According to HSE06, As on F's site in alpha-AlF3 (space group R-3c) (with the pure elements as reservoirs) (remark: not checked against measurements) has a formation energy with Fermi level at valence band top (charge +2) of 0.04 eV.
At the r2SCAN molecular dynamics level, the recoil ejection of H from the surface of (110)-oriented tungsten with 1.2 × 10¹⁴ hydrogen atoms/cm² added to its bare surface (kick along the outward normal to the H atom, which has 3 H-W bonds to the surface and is outermost, 0.85 nm² cell at 0 K, one trajectory after a recoil of 3.276 eV) shows a greatest force pulling the H back of 2.03 eV/Å, a rise of the H at the greatest force of 0.98 Å, an angle of its flight from the normal (as the H comes clear) of 23 degrees, a kinetic energy of its lateral motion (as the H comes clear) of 0.03 eV, a kinetic energy of the slab (as the H comes clear) of 0.01 eV and a largest displacement in the slab (as the H comes clear) of 0.01 Å.